Compound  Case  Method  Remark  Thermodynamic transition level ε(0/-1) relative to the 4H-SiC valence band maximum [eV]
Si vacancy with N in place of C beside it near the interface of SiO2 on the polar faces of 4H-SiC  interface 1 (SiO2 on the silicon face, (0001), of 4H-SiC), 3.2 Å into the 4H-SiC  HSE06  one site in one model; a broken-symmetry spin state; this method missed its lab check  1.36